With r2SCAN, we obtain for Ba(SCN)2 (space group No. 115) a calculated band gap of 3.70 eV.
With r2SCAN, we obtain for Ba2AlTaO6 (space group No. 225) an electronic permittivity of 4.31, a lowest optical vibration at Γ of 141 cm⁻¹ and a highest vibration at Γ, with the longitudinal shift of 782 cm⁻¹.
With r2SCAN+rVV10, we obtain for Zr3N2Te2I2 (space group C2/m) a volume of 25.6 Å³/atom.
With linear response in r2SCAN, we obtain for LaOs2B2 (space group No. 70) an electron-phonon coupling λ of 0.30.
With r2SCAN, we obtain for Ta2WOs (space group No. 225) a volume of 16.3 Å³/atom.
With r2SCAN, we obtain for Rh2BeSi2 (space group P-3m1) a density of 6.87 g/cm³, an energy above competing phases of 73 meV/atom, a cohesive energy of 5.43 eV/atom and a states at Fermi level of 0.30 per eV per atom.
With r2SCAN, we obtain for SrCa2N2 (space group No. 164) a static permittivity of 24.5.
With r2SCAN, we obtain for M'-LuTaO4 (temperature: 300) a lattice thermal conductivity in its best direction at 300 K by the Boltzmann equation in r2SCAN of 6.11 W/(m K), a mean lattice thermal conductivity with one isotope of each element at 300 K by the Boltzmann equation in r2SCAN of 4.78 W/(m K), a share of the heat-carrying phonons' scattering that is by four-phonon collisions at 300 K by the Boltzmann equation in r2SCAN of 8 % and a free path beyond which half of the heat is carried at 300 K by the Boltzmann equation in r2SCAN of 13.2 nm.
Calculations on RbK2Se3 (space group No. 38) with r2SCAN+rVV10 yield a calculated Kane energy of the transition across the least direct gap of 0.11 eV.
Calculations on RbAg2Cu2Se2S (space group Cmcm) with PBE yield a volume of 24.4 Å³/atom.
Calculations on BaTeO3 (space group No. 160) with r2SCAN yield an electronic permittivity of 4.47, a lowest optical vibration at Γ of 9 cm⁻¹, a highest vibration at Γ, with the longitudinal shift of 702 cm⁻¹ and a mean frequency of the polar vibrations of 84 cm⁻¹.
Calculations on Hg3AsSe4Br (space group No. 186) with HSE06+D3 yield a volume of 26.3 Å³/atom.
With r2SCAN+rVV10, we obtain for K2Hg5Se6 (space group No. 1) a mean electron mass of 0.20 m_e.
With r2SCAN+rVV10, we obtain for CsGeBrCl2 (space group No. 8) a density of 3.69 g/cm³, an energy above competing phases of 2 meV/atom and a cohesive energy of 3.27 eV/atom.
With HSE06, we obtain for Mg2P2Se6 (space group No. 148) a calculated least direct gap of 3.03 eV.
Calculations on RbLiPb2Te3 (space group R3m) with r2SCAN, of the electrons alone, at long wavelengths yield a refractive index of 3.044 and a birefringence of 0.737.